First-principles data

crystal; symmetry; functional; volume [Å³/atom]
antiperovskite TlTi₃N; -; DFT-PBEsol; 14.4
Tm₅S₇; C2/m; r2SCAN+rVV10; 21.5